DFT results

crystal, space group, theory, real part of the relative permittivity at 633 nm, imaginary part of the relative permittivity at 633 nm
LaNi2Sb2, #12, r2SCAN, 0.38, 15
Sc3AgAl3Sn2, #189, r2SCAN, 1.6, 25
Ti3MoGa4, Pmn21, r2SCAN, 5.7, 23
Sc2NiCu6, C2/m, r2SCAN, -2.6, 20
Zr6Sn2O, P4/mnc, r2SCAN, -1.7, 16
Ti4Co3Ir, #166, r2SCAN, 14, 18
Sr3Pt7Ag2, R-3m, r2SCAN, -7.8, 23
LaP, #194, r²SCAN+rVV10, 10, 6.0
Sc2Pt9Ag, #123, r2SCAN, 11, 26
NiRuZnGe, #216, r2SCAN, -2.0, 20
CaYGa6, #25, r2SCAN, -10, 28
La2PdAu3Sn2, P3m1, r2SCAN, 0.54, 13
BaCuAgSb2, I-4m2, r²SCAN+rVV10, 4.8, 16
Ti2Rh2Au, #127, r2SCAN, 8.2, 25
Pd9Sb2Te, #123, r2SCAN, -6.0, 31
La2TiRh4Ge3, #115, r2SCAN, 8.2, 18
Zn7Ga2, #162, r2SCAN, -35, 12
La6AgAl, #139, r2SCAN, -14, 26
Ta3Rh, Pm-3n, r2SCAN, 0.05, 41
Y3ScRh4, #123, r2SCAN, -4.6, 9.4
Y2IrSi, #11, r2SCAN, -3.3, 13
La2Pt6AlB, #107, r2SCAN, -4.7, 22
Ca2LaCu2Al7, #166, r2SCAN, -5.7, 24
La2MgGa, #123, r2SCAN, -3.6, 24